Compound; Case; Functional; Remark; Result
dried amorphous SiO2, with strained, exposed Si and 1.4 free OH per nm²; reaction O-H* + SiMe3(NMe2) → O-SiMe3* + HNMe2 (first ligand exchange), surface supercell of 1.45 nm²; ωB97M-V//r2SCAN+rVV10; "r2SCAN+rVV10 missed its lab check on barriers; a more strongly bound state lies off this path; one patch of a glass that a learned potential made"; "Ea from the adsorbed state 0.51 eV; effective energy barrier including the desorption step (largest climb from any state to any later state) 0.52 eV"
H-covered Si(111) with one adatom bound to each topmost Si; etch step (*Si)3Si• + CCl4(g) → (*Si)3SiCl + CCl3(g) (the dangling bond taking Cl from CCl4), in-plane cell area of 1.15 nm²; r2SCAN+rVV10; "this method missed its lab check on barriers; no saddle was found; semilocal DFT tends to lower or remove radicals' barriers; the barrier from the intact adsorbed state is unknown"; "activation energy Ea referenced to the path's starting point 0.00 eV; overall Ea (max. rise from any state to a later one, incl. desorption) 0.26 eV"